First-principles data

| Formula | Space group | System | Functional | Result | lab value |
|---|---|---|---|---|---|
| germanium-I | - | - | r2SCAN | Poisson's ratio νH in the Hill approximation 0.201; empirically estimated Vickers hardness 8.296 GPa; aggregate compressional wave velocity VP 5.281 km/s; aggregate shear-wave velocity VS 3.231 km/s; Debye temperature from elastic constants 373.9 K | Poisson's ratio = 0.26 (diamond, 300 K), microindentation hardness = 7.644 GPa, longitudinal speed of sound = 5.41 km/s, transverse speed of sound = 3.207 km/s (cubic, 0 K), Debye temperature = 370 K (diamond, 0 K) |
| lanthanum hexaboride | #221 | constrained to the YB₆ lattice | PBEsol | Poisson's ratio νH in the Hill approximation 0.215; aggregate compressional wave velocity VP 9.031 km/s; aggregate shear-wave velocity VS 5.444 km/s; Debye temperature from elastic constants 841.2 K | unstrained LaB6 (Pm-3m): Poisson's ratio = 0.2, Debye temperature = 438 K (calorimetric) |